{"formula": "K₃Pt₂O₆ (potassium platinum oxide)", "sg": "R3̄", "xc": "DFT-r2SCAN", "states at the Fermi level [per eV per atom]": 0.21}
{"formula": "NbWNi6", "sg": "Pmm2", "xc": "DFT-r2SCAN", "states at the Fermi level [per eV per atom]": 0.58}
{"formula": "Ba-Pd-Al compound Ba₂Pd₂Al", "sg": "R3̄m", "xc": "r²SCAN+rVV10", "states at the Fermi level [per eV per atom]": 0.53}
{"formula": "Mg-Co-Zn compound Mg₄CoZn", "sg": "I4/mcm", "xc": "DFT-r2SCAN", "states at the Fermi level [per eV per atom]": 0.39}
{"formula": "ordered Hg₀.₂₅Cd₀.₇₅O", "sg": "Pmn2₁", "xc": "DFT-r2SCAN", "states at the Fermi level [per eV per atom]": 0.008}
{"formula": "Hf2ZrInC", "sg": "P4/mmm", "xc": "DFT-r2SCAN", "states at the Fermi level [per eV per atom]": 0.46}
{"formula": "Sc₆In₂BO", "sg": "Fm3̄m", "xc": "DFT-r2SCAN", "states at the Fermi level [per eV per atom]": 0.40}
{"formula": "Co₂AuS₄ (cobalt gold sulfide)", "sg": "Fd3̄m", "xc": "DFT-r2SCAN", "states at the Fermi level [per eV per atom]": 0.46}
{"formula": "Sr₂Pd₃Sb₂ (strontium palladium antimonide)", "sg": "P2₁/c", "xc": "r²SCAN+rVV10", "states at the Fermi level [per eV per atom]": 0.16}
{"formula": "Ca-Pd-Au compound CaPd₂Au₃", "sg": "P6/mmm", "xc": "DFT-r2SCAN", "states at the Fermi level [per eV per atom]": 0.26}
{"formula": "Y₂Co₃P₄ (yttrium cobalt phosphide)", "sg": "P4̄m2", "xc": "DFT-r2SCAN", "states at the Fermi level [per eV per atom]": 0.37}
{"formula": "GdRh5", "sg": "P6/mmm", "xc": "DFT-r2SCAN", "states at the Fermi level [per eV per atom]": 1.16}